[PBEsol on HSE06 geometries] β-Si3N4, antisite silicon on the nitrogen sublattice paired with magnesium replacing silicon, charge 0, spin 1/2, on the N site with 3 Si at a mean 1.73 Å, about Cs symmetry, nucleus: N with 3 Si at 1.75 to 1.87 Å and 1 Mg at 2.18 Å, 3.17 Å from the atom with the most spin: isotropic ¹⁴N hyperfine coupling a = 5.77 MHz, axial ¹⁴N hyperfine coupling b (A∥ = a + 2b) = 0.51 MHz, quadrupole coupling eQVzz/h of ¹⁴N = -1.26 MHz, net spin on the atom (in its Voronoi cell) = 0.014 electrons
[r²SCAN+rVV10 with HSE06 band edges] triclinic Ge4Se3S (P-1, triclinic), gold interstitial defect, an ordered alloy (remark: a lower state may be missing; a further charge may be stable): highest stable charge = 1 e, lowest stable charge = 0.00 e
[TASK] Ga vacancy near the Si3N4 interface on both polar faces of Al0.25Ga0.75N, 3.2 Å into the Al0.25Ga0.75N from interface 1, the metal face, (0001), of Al0.25Ga0.75N against Si3N4, at a site bonded to 4 N (remark: one site in one model; the same calculation in HSE06 missed its lab check): transition level above valence band of Al0.25Ga0.75N (0/-1) = 1.09 eV, transition level above valence band of Al0.25Ga0.75N (-1/-2) = 1.41 eV, transition level above valence band of Al0.25Ga0.75N (-2/-3) = 1.89 eV
[PW6B95-D3(BJ)//ωB97X-D3(BJ)] the gas-phase oxidative addition Rh(EtCp) + CH4 → RhH(EtCp)(CH3) (remark: the same calculation in ωB97M-V missed its lab check on transition metals' reaction enthalpies): reaction enthalpy at 298 K = -51.9 kJ/mol